Calculated properties

a bilayer of PtSSe (Se-Pt-S from the bottom) on SnS2 in AbC BcA stacking, sites lettered from the bottom, anions in capitals, strained to a common lattice by r²SCAN+rVV10 (remark: not checked against measurements) -> E<sub>rel</sub> (reference: AbC AbC stacking) -8.58 meV per unit cell, vertical separation between the closest atomic planes of neighboring layers 3.090 angstrom, potential step (top vacuum minus bottom vacuum) -726.4 mV, rigid-layer shear (C) mode frequency 17.8 cm-1, wavenumber of the rigid-layer breathing mode 30.0 cm-1, Δn<sub>e</sub> transferred from the lower to the upper layer -1.15 ×10¹² cm⁻²
OH-terminated α-cristobalite SiO<sub>2</sub>(101) with 4.9 OH nm⁻² as single silanols, reaction In-O-H* + SiH3(NiPr2) → In-O-SiH3* + HNiPr2 (next cycle's ligand exchange; following O-H* + InMe3 → O-InMe2* + CH4 and then O-InMe2* + H2O → O-InMe(OH)* + CH4 and then O-InMe(OH)* + H2O → O-In(OH)2* + CH4; the grafted In is bonded to one O and one OH of the surface), 1.63 nm² surface cell by HSE06-D3(BJ)//r²SCAN+rVV10 (remark: not checked against measurements; the starting surface has a lower form) -> pre-reaction adsorption energy (negative = energetically favorable) -0.58 eV
HCOOH* → COOH* + H* on Ru(0001) with 3.1 Me-amd per nm², 1.59 nm² cell, Me-amd: N,N'-dimethylacetamidinate by rev-vdW-DF2 (remark: this method missed its lab check on clean surfaces' barriers; it binds differently on the clean surface; the clean surface's cell may differ in width) -> change in transition-state energy from the clean surface, with both energies relative to the gas 0.51 eV
Si(100)-(2×1), with one OH and one H on each dimer, and every OH on the same side of the row, C atom (in a molecule with no bond to the surface; bonded to H and 2 N) of intact adsorbed imidazole, coverage 0.85 per nm² by r²SCAN ΔSCF on r²SCAN+rVV10 geometries (remark: not checked against measurements; the surface is metastable, as it has a lower form) -> core-level C 1s binding-energy shift (relative to C bonded to H and 2 N in gaseous imidazole) -0.43 eV, initial-state part of the C 1s shift (relative to C bonded to H and 2 N in gaseous imidazole) 1.02 eV, final-state (screening) part of the C 1s shift (relative to C bonded to H and 2 N in gaseous imidazole) -1.45 eV
amorphous In-Zn oxide (In:Zn = 1:2), O atom (of a hydroxyl; neighbours In at 2.17 Å (which has 5 O), In at 2.33 Å (6 O), In at 2.34 Å (5 O); H at 0.970 Å; 0.97 Å from the defect) at interstitial H (charge +1; as a hydroxyl; nearest metals In at 2.5 Å, In at 2.5 Å, In at 2.6 Å, In at 2.7 Å and In at 3.5 Å) by r²SCAN with half a core hole (remark: such values missed their lab check; a learned potential made the glass; includes a lasting rearrangement of the glass) -> change in oxygen K-edge X-ray absorption onset energy from that of the same atom without the defect 2.32 eV, O K-edge absorption centroid shift relative to the same atom without the defect 1.27 eV
the gas-phase protolysis SiHI(CH3)2 + HI → SiHI2CH3 + CH4 by transition-state theory with Eckart tunneling on ωB97M-V//ωB97X-D3(BJ) (remark: this method missed its lab check on rates) -> log₁₀ reaction probability per collision (100 °C, high-pressure limit) -26.3, log₁₀ reaction probability per collision (200 °C, high-pressure limit) -21.6, log₁₀ reaction probability per collision (300 °C, high-pressure limit) -18.5, log₁₀ reaction probability per collision (400 °C, high-pressure limit) -16.4
OH/H-terminated GaN(10-10) (one OH on each top-layer Ga, one H on each top-layer N), Hf atom (in C8H25HfN4; bonded to 4 N, and to 2 O of the surface) of reacted Hf(NMe2)4 (split into C6H18HfN3 (on O) and C2H7N (with H from the slab, with no bond to the surface)), θ = 1.01 nm⁻² by HSE06 ΔSCF on r²SCAN+rVV10 geometries (remark: not checked against measurements; other products may be lower; less sure for a transition metal in a compound) -> Hf 4f7/2 CLS (reference: Hf bonded to 4 N in gas-phase TDMAHf) -0.42 eV
tetragonal MgZnSe<sub>2</sub> (magnesium zinc selenide) [#115], Ni incorporated on the Mg sublattice, atomically ordered alloy, each species in equilibrium with its pure elemental phase by HSE (remark: a hybrid suits this metal reservoir poorly; not checked against measurements) -> formation energy for E<sub>F</sub> in the middle of the band gap 1.82 eV, thermodynamically stable charge state at E<sub>F</sub> = E<sub>VBM</sub> + E<sub>g</sub>/2 0.00 e, formation energy at the VBM for charge state +1 1.80 eV, formation energy at the VBM for charge state 0 1.82 eV, formation energy at the VBM for charge state -1 4.08 eV
abstraction B(CH<sub>3</sub>)<sub>3</sub>(g) + OH(g) → B(CH<sub>2</sub>)(CH<sub>3</sub>)<sub>2</sub>(g) + H<sub>2</sub>O(g) by ωB97M-V//ωB97X-D3(BJ) -> Eckart κ(T) for the highest transition state at T = 100 °C 1.1, Eckart κ(T) for the highest transition state at T = 200 °C 1.1, Eckart κ(T) for the highest transition state at T = 300 °C 1, Eckart κ(T) for the highest transition state at T = 400 °C 1
monoclinic ScAl<sub>7</sub>N<sub>8</sub> (scandium aluminum nitride) [#8], interstitial Au, alloy with ordered site occupancies by DD-RSH-CAM (remark: a lower state may be missing; spin-orbit coupling matters here, and is left out; less sure for a partly filled d or f shell; this method missed its lab check) -> (-1/+1) level relative to the valence band maximum 4.52 eV, (-1/+1) level's depth below the conduction band minimum 1.48 eV, (-2/-1) level relative to the valence band maximum 5.63 eV, (-2/-1) level's depth below the conduction band minimum 0.38 eV
the aqueous cleavage of the Si-O bond of Si(OSiH3)(OH)F-OSiH3 (a cluster model of SiO2) by two HF, 3 further explicit waters, etchant at 1 mol/L, its parts already together, associative path by PBE0-D3(BJ)/SMD//B3LYP-D4 (remark: this method missed its lab check; the change with temperature is unreliable) -> log10 of the per-bond transition state theory rate in s⁻¹ at 80 °C with 1 M preformed etchant complex 3.1
O vacancy with added F near the interface of Al-doped HfO<sub>2</sub>/SiO<sub>2</sub> on Si(001), 0.5 Å into the amorphous SiO2 from interface 2, the first interface of SiO2 with HfO2 by HSE (remark: one site in one model; the passivant doesn't stay bonded at the defect; includes a wider rearrangement of the stack; this method missed its lab check) -> E<sub>t</sub> − E<sub>v</sub> (+1/-1), Si 0.44 eV
bare β-Ga<sub>2</sub>O<sub>3</sub> (010) surface, surface Ga atom (bonded to 3 O, and to Zn of the adsorbate; 0.1 Å below the adsorbate-free surface's top heavy atom) beside reacted ZnEt2 (split into C2H5Zn (on Ga and O) and C2H5 (on Ga)), θ = 0.73 nm⁻² by HSE06 ΔSCF on r²SCAN+rVV10 geometries (remark: its lab check passed, but had no case like this; the surface is metastable, as it has a lower form; its calibration, in a metal, may not carry over; other products may be lower) -> Ga 2p3/2 core-level binding energy (CLBE, from the surface's pre-adsorption vacuum level, aligned to one measured peak) 1123.37 eV
gaseous SO2Br, name: bromodioxosulfur by binary-encounter-Bethe (BEB) theory on G0W0 levels//ωB97X-D3(BJ) (remark: not checked against measurements) -> total EI cross section (12 eV) 0.0884 Å², total EI cross section (15 eV) 1.05 Å², total EI cross section (20 eV) 3.01 Å², total EI cross section (30 eV) 6.06 Å², total EI cross section (50 eV) 8.76 Å², total EI cross section (70 eV) 9.48 Å²
rutile magnesium difluoride, interstitial Fe by r²SCAN with HSE06 band edges (remark: a lower state may be missing; an unsure finite-size correction) -> zero-phonon line energy E<sub>ZPL</sub> for capture of a hole by the defect with charge +1 5.79 eV, d<sub>FC</sub> (hole capture, initial charge state +1) 2.00 eV, emission bandwidth at 300 K for hole capture by a center of charge +1 0.90 eV
monoclinic ZrO2 [P21/c], Cl on O's site next to interstitial F, charge -1, spin 1/2, on the O site with 3 Zr at a mean 2.09 Å, about C1 symmetry, nucleus: Cl with 4 Zr at 2.48 to 2.85 Å, 5 O at 2.54 to 2.82 Å and 1 F at 2.55 Å, part of the defect, 2.48 Å from the atom with the most spin by r²SCAN on HSE06 geometries (remark: the isotropic part lacks core polarization; in a test radical the isotropic part was over 25% off the all-electron value) -> isotropic hyperfine parameter A<sub>iso</sub> of chlorine-35 -2.90 MHz, anisotropic HFCC b for ³⁵Cl (A∥ = a<sub>iso</sub> + 2b) -0.30 MHz
Ga7AlAs8 [F-43m], Ir on Ga's site, an ordered alloy, on the 4a site with 4 As neighbours at a mean 2.46 Å by r²SCAN with HSE06 band edges (remark: spin-orbit coupling matters here, and is left out; less sure for a partly filled d or f shell) -> (0/+1) level relative to the valence band maximum 0.71 eV, (0/+1) level's depth below the conduction band minimum 0.78 eV, (-1/0) level relative to the valence band maximum 0.96 eV, (-1/0) level's depth below the conduction band minimum 0.53 eV
amorphous multicomponent oxide with In, Ga and Zn cations in a mole ratio of 3:1:1, O atom (bonded to 3 In and 1 Ga; 2.96 Å from the defect) at an O vacancy (charge 0; the missing O was bonded to 4 In; nearest metals In at 1.8 Å, In at 1.9 Å, In at 2.3 Å, In at 2.8 Å and Zn at 3.8 Å) by r²SCAN (remark: not checked against measurements; a learned potential made the glass; the structure isn't a minimum in HSE06; includes a lasting rearrangement of the glass; with the core hole its sign may differ) -> initial-state O 1s core-level binding energy shift relative to the O average in the defect-free film 0.15 eV, O 1s BE shift (initial state only, same atom, defective minus pristine) -0.38 eV
Nb on Pd's site in free-standing monolayer PdSe2 (pentagonal) by dielectric-dependent range-separated hybrid r²SCAN -> equilibrium charge state at midgap 0.00 e, upper end of the range of stable charges 1 e, lowest accessible stable charge state q -1 e
a Ge dangling bond (backed by three Si) with added Cl near the interface of SiO2 on relaxed Si0.75Ge0.25(001), 0.6 Å into the Si0.75Ge0.25 from interface 2 by HISS (remark: one site in one model; one charge is only metastable; a lower structure may be missing; the same calculation in HSE06 missed its lab check) -> +2/0 CTL relative to the Si<sub>0.75</sub>Ge<sub>0.25</sub> VBM -1.02 eV
splitting of surface-bound SiH<sub>3</sub>Cl into adsorbed SiH<sub>3</sub> and one chlorine adatom on the silicon-terminated (111) face of NiSi<sub>2</sub> precovered with 15.6 nickel atoms per square nanometer, 1.15 nm² surface supercell by r²SCAN+rVV10//rev-vdW-DF2 (remark: the same calculation in rev-vdW-DF2 missed its lab check on clean surfaces' barriers; it binds differently on the clean surface) -> change in transition-state energy from the clean surface, with both energies relative to the gas -2.18 eV
β-Si<sub>3</sub>N<sub>4</sub>(0001), 6.0 nm⁻² NH<sub>2</sub> + 6.0 nm⁻² NH, + 2.7 nm⁻² HCl, one impact of a neutral 25 eV Ar atom, incident along the normal, on a line that passes 1.67 Å from Cl 1.9 Å above the top and 1.51 Å from H 0.5 Å above the top, slab at 0 K, at the moment of the greatest force on the projectile by RPBE on r²SCAN geometries (remark: not checked against measurements; one trajectory, not a mean) -> potential energy referenced to the undisturbed surface and a distant projectile 9.95 eV
gaseous CuClBr, name: bromochlorocopper by ωB97M-V//ωB97X-D3(BJ) (remark: the double hybrid and the other functionals disagree) -> adiabatic electron affinity E<sub>ea</sub> 4.20 eV
am-In<sub>2</sub>O<sub>3</sub>, O atom (bonded to 4 In; 3.10 Å from the defect) at interstitial H (charge -1; as a hydroxyl; nearest metals In at 2.4 Å, In at 2.6 Å, In at 2.6 Å, In at 2.9 Å and In at 2.9 Å) by r²SCAN (remark: not checked against measurements; a learned potential made the glass; it may ionize in a larger cell; metals trap two of the electrons, and in HSE06 such forms are almost never as stable as charge +1; includes a lasting rearrangement of the glass; without the cell's charged background, about 0.2 eV higher per unit of positive charge; with the core hole its sign may differ) -> initial-state O 1s core-level binding energy shift relative to the O average in the defect-free film 0.00 eV, O 1s BE shift (initial state only, same atom, defective minus pristine) -0.12 eV
wurtzite-structure AlN containing 16.7 at.% magnesium and 16.7 at.% silicon relative to total cations, (0001) growth plane, +1% biaxial strain, disorder represented by a single quasi-random Al<sub>32</sub>Mg<sub>8</sub>Si<sub>8</sub>N<sub>48</sub> supercell by LDA (remark: the same calculation in HSE06 missed its lab check) -> calculated E<sub>gap</sub> (counting any defect levels) 3.01 eV
clean (010)-oriented NiSi surface (Pnma convention, b shorter than a and c), O atom (bonded to C; O-C 1.19 Å; one of 2 alike) of intact adsorbed dicobalt hexacarbonyl tert-butylacetylene, θ = 0.44 nm⁻² by r²SCAN ΔSCF on r²SCAN+rVV10 geometries (remark: not checked against measurements; the thin slab distorts; the surface is metastable, as it has a lower form; partly dissociated, with a bond stretched by over 18%; a bond of the surface opens) -> ΔE<sub>B</sub>(O 1s) + Φ(adsorbate-free surface), relative to gaseous Co2(CO)6(HC≡CtBu), O bonded to C -4.04 eV, initial-state part of the O 1s shift (relative to O bonded to C in gaseous CCTBA, after adding the adsorbate-free surface's work function) -1.33 eV, final-state (screening) part of the O 1s shift (relative to O bonded to C in gaseous CCTBA, after adding the adsorbate-free surface's work function) -2.71 eV
tungstenite (tungsten(IV) sulfide) [#194], interstitial H, N↑ − N↓ equivalent to 1 μB at q = 0 and 0 μB at q = -1 by DD-r²SCAN -> ΔQ (0/-1) 1.39 amu^½ Å, largest shift in atomic position between the relaxed 0 and -1 charge states 0.20 angstrom
bare (0001)-oriented cobalt surface, surface Co atom (bonded to 9 Co, and to W of the adsorbate; 0.1 Å below the adsorbate-free surface's top heavy atom) beside reacted WOCl4 (split into Cl3OW (on Co) and Cl (on Co)), θ = 1.19 nm⁻² by RPBE ΔSCF on r²SCAN+rVV10 geometries (remark: its lab check passed, but had no case like this; its calibration, in a metal, may not carry over; other products may be lower; about the mean of a spin-split line) -> Co 2p3/2 BE (vs. E<sub>F</sub>, one-point calibration to experiment) 778.48 eV
hydroxylated wurtzite ZnO(0001), with 5.6 bridging OH per nm², reaction OH* + tBuOH → OtBu* + H2O (surface group's replacement), 1.08 nm² cell by ωB97M-V//r²SCAN+rVV10 (remark: not checked against measurements; the polar slab has an unscreened field) -> ΔE<sub>ads</sub> before reaction (negative if bound) -1.21 eV, reaction energy from separated reactants to separated products, best site found -0.20 eV
gaseous Cu(C2H5)(acac)I, acac: acetylacetonate by ωB97X-D3(BJ) -> electric dipole magnitude 4.02 D
O vacancy close to the o-Hf<sub>0.5</sub>Zr<sub>0.5</sub>O<sub>2</sub>(100)/a-Al<sub>2</sub>O<sub>3</sub> heterointerface, interface 1, 3.3 Å deep in orthorhombic Hf<sub>0.5</sub>Zr<sub>0.5</sub>O<sub>2</sub>, 1 bonds to Hf and 2 to Zr by TASK (remark: one site in one model; the same calculation in HSE06 missed its lab check) -> (+2/+1) charge transition level above the VBM of orthorhombic Hf<sub>0.5</sub>Zr<sub>0.5</sub>O<sub>2</sub> 3.35 eV, (+1/0) charge transition level above the VBM of orthorhombic Hf<sub>0.5</sub>Zr<sub>0.5</sub>O<sub>2</sub> 3.89 eV, (0/-2) charge transition level above the VBM of orthorhombic Hf<sub>0.5</sub>Zr<sub>0.5</sub>O<sub>2</sub> 4.84 eV
amorphous multicomponent oxide with In, Ga and Zn cations in a mole ratio of 2:3:1, O atom (bonded to 2 In and 1 Ga; 3.50 Å from the defect) at interstitial H (charge +1; as a hydroxyl; nearest metals Ga at 2.4 Å, Ga at 2.5 Å, Ga at 3.2 Å, Ga at 3.2 Å and In at 3.5 Å) by r²SCAN (remark: not checked against measurements; a learned potential made the glass; includes a lasting rearrangement of the glass; without the cell's charged background, about 0.2 eV higher per unit of positive charge; with the core hole its sign may differ) -> initial-state O 1s core-level binding energy shift relative to the O average in the defect-free film 0.48 eV, O 1s BE shift (initial state only, same atom, defective minus pristine) 0.13 eV